Calculated properties

[HSE06] O vacancy in the vicinity of the a-InGaZnO₄/a-SiO₂ interface (model no. 2), site with 2 In and 1 Si neighbors in amorphous InGaZnO₄, 0.5 Å away from interface 2 (remark: one site in one model; one charge is only metastable; the defect moves or rebonds away from this site; not converged with the cell's size; a lower structure may be missing; this method missed its lab check): thermodynamic transition level ε(+2/+1) relative to the valence band maximum of amorphous InGaZnO₄ = 4.51 eV, (+2/+1) charge transition level below the CBM of amorphous InGaZnO₄ = -1.89 eV, thermodynamic transition level ε(+2/+1) relative to the valence band maximum of amorphous SiO₂ = 5.24 eV, (+2/+1) charge transition level below the CBM of amorphous SiO₂ = 2.23 eV